First-principles data

With r²SCAN, we obtain for NbTi3C4 [Cmmm] a near-Fermi-level density of states (DOS, window half-width ≈ 0.2 eV) of 0.230 states/eV per atom.
Calculations on Sc4HfCu [P4/mmm] (using the Sc4HfAg cell parameters) with HSE yield a computed band gap of 0.00 eV.
Calculations on RhPI2 [P3m1] with PBEsol+DMFT yield a computed band gap of 0.00 eV.
Calculations on SrBi2Se6 [P-31m] with r²SCAN yield a near-Fermi-level density of states (DOS, window half-width ≈ 0.2 eV) of 0.475 states/eV per atom.
Calculations on Ca2MoO5 [C2] with GGA-PBEsol yield a CBM effective mass of 3.07 m0.
With HSE, we obtain for MgZnSe2 [R3m] (under biaxial strain of -3.6% in the (0001) plane, other dimensions fixed) a computed min. direct gap of 2.996 eV.
Calculations on Cs2H2S [I4/mmm] with RPA@r2SCAN yield a formation energy of -0.79 eV/atom.
Calculations on ZnCdSSe [Cm] ((001) biaxial strain, ε = -0.5%) with Stillinger-Weber (force field) yield a V/N of 23.6 Å3/atom.
Calculations on TiRhAl2 [P-6m2] (using the TiAgAl2 cell parameters) with BEEF-vdW yield a lowest q = 0 optical phonon frequency ν_opt (minus sign if imaginary) of 102.1 cm⁻¹.
With SevenNet-l3i5 (machine-learned potential), we obtain for CoNiCu8 [P2/m] a lowest q = 0 optical phonon frequency ν_opt (minus sign if imaginary) of 63.58 cm⁻¹.
Calculations on B4NP2As [Cm] with N12 yield a CBM effective mass of 0.38 m0.
Calculations on β-Ga2Se3 [Cc] (+1.6% biaxial strain in the (001) plane, other dimensions held) with HSE yield a computed min. direct gap of 2.052 eV, a strain energy of 2.910 meV/atom and an average in-plane normal stress (+ tensile, − compressive) of 1.093 GPa. As measured, unstrained Ga2Se3 (β, Cc) has a band gap of 1.98 eV (300 K, electrical).